Within r2SCAN, the (001) Sc2Mo2C3 surface [#12] (film thickness 15.5 Å) is found to have a density of states within about 0.2 eV of the Fermi energy of 0.512 states/eV per atom.

Within r2SCAN, the (001) PtPd2Cu surface [#63] (film thickness 9.6 Å) is found to have a surface energy per unit area of 1.79 J/m^2.

Mn3Co4Pt [#99] was studied in PBEsol (remark: doubtful), where its unit-cell parameter a equals 3.530 Å and its unit-cell parameter c equals 7.072 Å.

The (11-20) surface of SrCaCu2P2 [P-3m1] (8.0 Å film) was studied in HSE06, where its theoretical Eg^dir equals 1.344 eV.

the (11-20) corundum-type In2O3 surface [#167] (film thickness 11.0 Å) was studied in HISS, where its theoretical Eg^dir equals 2.865 eV. In experiments on bulk In2O3 (bixbyite, Ia-3), the band gap is 2.9 eV.

Neutral H in an interstitial position (H_i) in Mg14NbCu [#187] (supercell of 48 atoms) was studied in PBEsol, where its density of states within about 0.4 eV of the Fermi energy equals 0.464 states/eV per atom.

Within HISS, a (010) thin film of BiSb3Te6 (slab thickness of about 8 Å, indexed in the ordered cell, Te atoms nearest the surface replaced with Se) (remark: doubtful) is found to have a theoretical Eg^dir of 1.239 eV.

Within HSE06, a neutral Ti monovacancy (V_Ti) (site 5 of 5) in Zr2Ti6Si7Ge [#8] (32-site supercell, all Δμ = 0 relative to the elemental phases) (remark: doubtful: it includes the strain energy of another functional's geometry) is found to have an energy of formation of 3.71 eV.

Within OFR2, a neutral N interstitial in 1T-PtSe2 [P-3m1] (27-atom cell) is found to have a density of states within about 0.4 eV of the Fermi energy of 0.227 states/eV per atom.

Within PBEsol, Y2OsNiSi2Ge2 [Pm] is found to have a density of states within about 0.4 eV of the Fermi energy of 0.489 states/eV per atom and an energy of mixing ΔE_mix (reference states: Y2OsNiGe4 and Y2OsNiSi4, both in space group Amm2) of 2.429 meV per atom.

Zn8S3Se5 [#160] was studied in DD-r2SCANH+SOC, where its theoretical widest band gap in the vicinity of the Fermi level equals 2.623 eV and its theoretical energy of the lowest unoccupied state relative to the highest occupied state equals 2.623 eV.

K3In2Br5 [#139] was studied in HSE06, where its unit-cell parameter a equals 4.721 Å, its unit-cell parameter c equals 33.38 Å, its crystallographic density Dx equals 3.332 g/cm^3, its ⟨dNN⟩ equals 3.332 Å and its minimum atomic pair distance r_min equals 3.326 Å.

The (0001) surface of Mo2Cr [P-3m1] (10.6 Å film) was studied in PBEsol, where its density of states within about 0.2 eV of the Fermi energy equals 0.760 states/eV per atom.

A sheet of Bi2Sb2S3Te3 [P2/m] (1 layer) was studied in r2SCAN+D4, where its cleavage energy equals 0.24 J/m^2.

The (100) surface of Pd5Te [Cmmm] (8.1 Å film) was studied in HSE06, where its theoretical VBM–CBM gap equals 0.00 eV. Measurements on bulk Pd5Te (phase not stated) find a band gap of 0 eV (a metal, no gap).

MoN [#194] was studied in LDA (VWN), where its density of states within about 0.4 eV of the Fermi energy equals 0.452 states/eV per atom.

MgMoF6 [#12] was studied in GW (G₀W₀@r2SCAN), where its theoretical VBM–CBM gap equals 3.88 eV.

cristobalite-type GeO2 [#92] was studied in HSE06, where its theoretical widest band gap in the vicinity of the Fermi level equals 5.497 eV and its theoretical energy of the lowest unoccupied state relative to the highest occupied state equals 5.497 eV. When GeO2 (rutile, P42/mnm) is measured, the band gap is 4.68 eV.

Within PBEsol, PdAu [#12] is found to have a density of states within about 0.4 eV of the Fermi energy of 0.968 states/eV per atom.

Within r2SCANh, a neutral O monovacancy (V_O) (4-fold site) in Al3PO7 [#160] (supercell of 33 atoms) is found to have a theoretical widest band gap in the vicinity of the Fermi level of 5.684 eV and a theoretical energy of the lowest unoccupied state relative to the highest occupied state of 5.684 eV.

the (010) Ca2Ni surface [#62] (film thickness 9.9 Å) was studied in r2SCAN, where its electron work function equals 2.95 eV.

the (110) Y2PdGa surface [#123] (film thickness 7.4 Å) was studied in N12, where its electron work function equals 3.12 eV.

Sc4TeSe [Cmcm] was studied in PET-OMat-S (machine-learned potential), where its E_form equals -0.84 eV per atom.

Within r2SCAN, a sheet of Au2BrI [P42cm] (4 layers) is found to have an electron band mass of 1.08 m0.

Within DD-RSH-CAM, Sr2MgPoO6 [#12] (remark: doubtful) is found to have a theoretical widest band gap in the vicinity of the Fermi level of 4.114 eV.

Within r2SCAN+D3(BJ), HfTeHI [#160] is found to have an electron band mass of 0.65 m0.

Within PBEsol, Cs2Rb2Na8As3P [#42] is found to have an atomic volume of 31.7 Å^3/atom.

Within HSE06, P substituting for O (P_O) (site 2 of 3) in NaLi2AsO4 [#31] (substitution level 1/16) is found to have a unit-cell parameter a of 6.971 Å, a lattice constant b of 5.294 Å, a unit-cell parameter c of 5.252 Å, an avg. dopant–NN distance of 2.186 Å and a change in cell volume per atom of 5.088 %.

the (010) Pd5Zn6 surface [#12] (film thickness 12.8 Å) was studied in SOGGA, where its density of states within about 0.2 eV of the Fermi energy equals 0.315 states/eV per atom.

A neutral Mo monovacancy (V_Mo) (next to 8 Mo) in TaMo2 [#123] (supercell of 24 atoms) was studied in LDA, where its density of states within about 0.4 eV of the Fermi energy equals 0.757 states/eV per atom.

Ir4Rh [#166] was studied in r2SCAN+SOC, where its density of states within about 0.2 eV of the Fermi energy equals 0.959 states/eV per atom.

Within r2SCAN, F substituting for O (F_O) in MgMnC2O6 [#148] (substitution level 1/18) is found to have a unit-cell parameter a of 4.745 Å, a unit-cell parameter c of 15.28 Å, an avg. dopant–NN distance of 1.939 Å and a change in cell volume per atom of 1.469 %.